Al2Sr3Si2 [Immm], point defect Sn_Si, 5.56% Sn doping | HSE | density of states within about 0.4 eV of the Fermi level: 0.242 states/eV per atom
SnRuLi2O6 [Pnn2], (100) surface plane, 7.4 Å slab | HSE | net magnetic moment: 0.13 μB/atom